Computed values

| Formula | Case | Theory | Remark | Cluster binding energy per atom vs. separated adatoms on the surface (positive = bound) [eV] | Energy cost of splitting off one atom as an isolated adatom [eV] | E/atom above the bulk metal [eV] | per-atom atomisation energy of the adsorbed cluster into gas-phase atoms, leaving the clean slab [eV] | Energy required to break up into separate 2- and 2-atom clusters on the surface [eV] |
|---|---|---|---|---|---|---|---|---|
| a 4-atom Cu cluster on α-cristobalite SiO2(101) with 4.9 Cl per nm² | lowest form found, unreacted with the surface | r²SCAN+rVV10 | this method missed its lab check; rests on an intact structure that is metastable against reacting with the surface; the flat form isn't level | 1.75 | 2.62 | 2.09 | 2.05 | 1.50 |